Crystal & Symmetry & experiment & Theory & Heat of formation [eV atom⁻¹] \\
\hline
Li$_2$BeSiC$_2$ & I$\bar{4}$2d & - & r2SCAN meta-GGA & -0.1 \\
Zr$_6$HgAl$_6$C$_9$Sb$_2$ & R$\bar{3}$m & - & r²SCAN+rVV10 & -0.6 \\
Ag2GeS3 & Cc & Ag2GeS3 (Cmc21): formation enthalpy = -198 kJ/mol (298 K, EMF) & r²SCAN+rVV10 & -0.3 \\
LiNi$_5$O$_6$ & C2/m & - & r2SCAN meta-GGA & -1.3 \\
AgAuSc$_2$O$_4$ & R$\bar{3}$m & - & r²SCAN+rVV10 & -2.5 \\
NaZrTi6N8 & Fm-3m & - & r2SCAN meta-GGA & -1.7 \\
SnSe$_2$ & P4$_2$/nmc & SnSe2 (P-3m1): formation enthalpy = -121.34 kJ/mol & r²SCAN+rVV10 & -0.4 \\
Ba4Cu5Ag & R3m & - & r2SCAN meta-GGA & 0.0 \\
AgBeAlTe$_3$ & Cc & - & r²SCAN+rVV10 & -0.4 \\
GaAlN$_2$ & P3m1 & - & r²SCAN+rVV10 & -1.2 \\
Zn2Mo3O8 & P63mc & - & HSE06 hybrid DFT & -1.8 \\
Be2GeSi7O18 & P1 & - & HSEsol & -2.8 \\
KSc$_2$Ti$_6$C$_8$ & Cmmm & - & r2SCAN meta-GGA & -0.6 \\
Li$_8$Ag$_{32}$IF$_{39}$ & P4 & - & r2SCAN meta-GGA & -1.5 \\
GdBi$_{23}$Cu$_8$O$_{48}$ & C2 & - & r²SCAN+U & -1.2 \\
Ag$_7$V$_8$O$_{24}$ & P2 & - & r2SCAN meta-GGA & -1.9 \\
AlReO$_4$ & P2$_1$/c & - & r2SCAN meta-GGA & -2.4 \\
CaCu$_5$V$_2$O$_{12}$ & P2$_1$/m & - & r2SCAN meta-GGA & -1.5 \\
LiSn$_2$O$_3$(OH)$_3$ & P1 & - & r²SCAN+rVV10 & -1.6 \\
Ti$_3$Nb$_2$O$_{10}$ & P4$_2$/mnm & - & r²SCAN+U & -3.1 \\
Eu$_3$GaO & Cmcm & - & r2SCAN meta-GGA & -1.4 \\
Pb2TeF2 & I4/mmm & - & r²SCAN+rVV10 & -1.7 \\
Ca2HfTiO6 & P21/c & - & r2SCAN meta-GGA & -3.6 \\
Ti$_7$C$_6$ & R$\bar{3}$m & - & r2SCAN meta-GGA & -0.9 \\
LiTa$_6$Nb$_{12}$C$_{15}$S$_6$ & P31m & - & r2SCAN meta-GGA & -0.8 \\
LaBi$_7$Sc$_7$SbO$_{24}$ & R3 & - & r2SCAN meta-GGA & -2.5 \\
Rb$_2$Ce$_2$Ti$_3$O$_{10}$ & Cmce & - & HSE06 hybrid DFT & -3.1 \\
SnHPO$_3$ & P$\bar{1}$ & - & r2SCAN meta-GGA & -1.6 \\
Li$_2$ZnSnS$_4$ & I$\bar{4}$ & - & r²SCAN+rVV10 & -1.1 \\
TlZr3N5 & Cmcm & - & r2SCAN meta-GGA & -1.1 \\
La2GaAlO6 & R-3 & - & r2SCAN meta-GGA & -3.3 \\
PbBiTe$_4$ & P$\bar{3}$m1 & - & r²SCAN+rVV10 & -0.2 \\